K$_{2}$CeTbTe$_{4}$ (P2/m) by r²SCAN+rVV10 → net magnetisation (Tb-4f moments not included) 0.00 μB per formula unit